{"compound": "DyBiTe3", "space_group": "R3m", "system": "neutral Te vacancy", "method": "r2SCAN+rVV10", "remark": "4f moments left out", "change in net spin moment caused by a single vacancy [μB]": 0.00}
{"compound": "Cd2TiO4", "space_group": "Fd-3m", "system": "neutral Cd vacancy", "method": "r²SCAN", "change in net spin moment caused by a single vacancy [μB]": 0.00}
{"compound": "Cu4Te5Se", "space_group": "Pmmn, no. 59", "system": "V_{Cu}[0] center", "method": "r²SCAN", "change in net spin moment caused by a single vacancy [μB]": 0.00}
{"compound": "Sc8As3Se4", "space_group": "C2/m, no. 12", "system": "V_{Se}[0] center", "method": "r²SCAN", "change in net spin moment caused by a single vacancy [μB]": 0.00}
{"compound": "MgAlBO4", "space_group": "Pnma", "system": "neutral B vacancy", "method": "r2SCAN+rVV10", "change in net spin moment caused by a single vacancy [μB]": 3}
{"compound": "Tm3UPt12", "space_group": "P4/mmm", "system": "neutral U vacancy", "method": "r²SCAN", "remark": "4f moments left out", "change in net spin moment caused by a single vacancy [μB]": -2.99}
{"compound": "Zr4BeN2", "space_group": "Cmcm, no. 63", "system": "V_{N}[0] center", "method": "r²SCAN", "change in net spin moment caused by a single vacancy [μB]": 0.00}
{"compound": "ilmenite-type NiMnO3", "system": "V_{O}[0] center", "method": "r²SCAN", "change in net spin moment caused by a single vacancy [μB]": 2}
{"compound": "Nb3Zn3N", "space_group": "Fd-3m", "system": "neutral N vacancy", "method": "r²SCAN", "change in net spin moment caused by a single vacancy [μB]": 0.00}
{"compound": "La3AgSn3", "space_group": "C2/m", "system": "neutral Sn vacancy", "method": "r²SCAN", "change in net spin moment caused by a single vacancy [μB]": 0.09}
{"compound": "HfTi3N4", "space_group": "R-3m, no. 166", "system": "V_{N}[0] center", "method": "r²SCAN", "change in net spin moment caused by a single vacancy [μB]": 0.00}
{"compound": "CoMnO3", "space_group": "R-3", "system": "neutral O vacancy", "method": "r2SCAN+U", "change in net spin moment caused by a single vacancy [μB]": 2}
{"compound": "MgHgCd2S4", "space_group": "I-42m", "system": "neutral S vacancy", "method": "HSE06", "change in net spin moment caused by a single vacancy [μB]": 0.00}
{"compound": "La2Pd3Ga2", "space_group": "Cmcm, no. 63", "system": "V_{Pd}[0] center", "method": "r²SCAN", "change in net spin moment caused by a single vacancy [μB]": 0.00}
{"compound": "tetragonal spinel cobalt manganite", "system": "V_{O}[0] center", "method": "r2SCAN+U", "change in net spin moment caused by a single vacancy [μB]": 0.00}
{"compound": "Ir3Zn5", "space_group": "Cmmm, no. 65", "system": "V_{Zn}[0] center", "method": "r²SCAN", "change in net spin moment caused by a single vacancy [μB]": 0.00}
{"compound": "Sn2Ge4Te7", "space_group": "R-3m, no. 166", "system": "V_{Ge}[0] center", "method": "r2SCAN+rVV10", "change in net spin moment caused by a single vacancy [μB]": 0.00}
{"compound": "MgGa2SnN4", "space_group": "I-42m, no. 121", "system": "V_{N}[0] center", "method": "r²SCAN", "remark": "unsure", "change in net spin moment caused by a single vacancy [μB]": 0.00}
{"compound": "HfNbC", "space_group": "Pmn21, no. 31", "system": "V_{C}[0] center", "method": "r²SCAN", "change in net spin moment caused by a single vacancy [μB]": 0.00}
{"compound": "Sr3MgSi2O8", "space_group": "C2/c", "system": "neutral Si vacancy", "method": "r²SCAN", "change in net spin moment caused by a single vacancy [μB]": 0.00}
{"compound": "CdZn3S4", "space_group": "P-43m, no. 215", "system": "V_{Zn}[0] center", "method": "r2SCAN+rVV10", "change in net spin moment caused by a single vacancy [μB]": 1.46}
{"compound": "Ti4CuN2", "space_group": "R-3m, no. 166", "system": "V_{N}[0] center", "method": "r²SCAN", "change in net spin moment caused by a single vacancy [μB]": -2.04}
{"compound": "Ni2Mn3O8", "space_group": "R-3m, no. 166", "system": "V_{Ni}[0] center", "method": "r2SCAN+U", "change in net spin moment caused by a single vacancy [μB]": 0.00}
{"compound": "YWN3", "space_group": "C2/c, no. 15", "system": "V_{N}[0] center", "method": "r²SCAN", "change in net spin moment caused by a single vacancy [μB]": 1}